| compound | space group | case | theory | result |
|---|---|---|---|---|
| Co3Sc2Ge4 | Cmce | - | DFT (r2SCAN) | germanium 4p occupation number per atom 3.0; Ge 4p-band center vs. EF (occupied states) -3.66 eV |
| Ir2Ba5O9 | P321 | - | DFT (r2SCAN) | elastic tensor component C11 128 GPa; elastic tensor component C12 56.4 GPa; elastic tensor component C13 50.3 GPa; elastic tensor component C33 212 GPa; elastic tensor component C44 27.5 GPa; elastic tensor component C14 0.8 GPa |
| GaAl8 | I4/mmm | - | DFT (r2SCAN) | elastic tensor component C11 137 GPa; elastic tensor component C12 66.9 GPa; elastic tensor component C13 62.8 GPa; elastic tensor component C33 145 GPa; elastic tensor component C44 38.8 GPa; elastic tensor component C66 31.2 GPa |
| InAg2AsS4 | P1 | - | hybrid DFT (HSE06) | theoretical E_gap 1.53 eV |
| Cr5AlSe8 | F-43m | - | DFT (r2SCAN) | principal component of the electric field gradient at the aluminum site 0.00 ×10²¹ V/m² |
| NdKTe2 | R-3m | - | r2SCAN+rVV10 | conduction-band effective mass 0.48 m_e |
| MgHPO3·6H2O | R3 | - | r2SCAN+rVV10 shifted to the HSE06 gap | refractive index at 589 nm (E ⊥ c) 1.50; n (E ∥ c, λ = 589 nm) 1.49 |
| C28H26FeN4O18 | P-1 | - | r2SCAN+rVV10 | formation enthalpy -0.55 eV per atom |
| GaK2RbI4 | P2/m | - | r2SCAN+rVV10 | magnitude of e²qQ/h at the Ga site 1.04 MHz; highest Ga NQR frequency 0.559 MHz |
| ZnRuNi2 | P4/mmm | Ru-99 Moessbauer spectrometry | DFT (r2SCAN) | ruthenium isomer shift referenced to metallic ruthenium 0.00 mm/s; quadrupole coupling eQV_zz at the Ru site -0.05 mm/s; principal component of the electric field gradient at the ruthenium site -0.68 ×10²¹ V/m²; EFG asymmetry parameter η at the Ru site 0.00 |
| LuInB2O6 | R-3 | - | DFT (r2SCAN) | lutetium 5d occupation number per atom 1.1; occupied Lu 5d band center relative to the valence band maximum -3.34 eV; lutetium 4f occupation number per atom 14; occupied Lu 4f band center relative to the valence band maximum -1.79 eV; indium 5s occupation number per atom 0.5; occupied In 5s band center relative to the valence band maximum -5.53 eV |
| Tl2Rb2Te2S | C2/m | - | r2SCAN+rVV10 | avg. Bader vol. (Rb) 31.0 Å3; avg. Bader vol. (Tl) 32.0 Å3; avg. Bader vol. (Te) 53.0 Å3; avg. Bader vol. (S) 34.7 Å3 |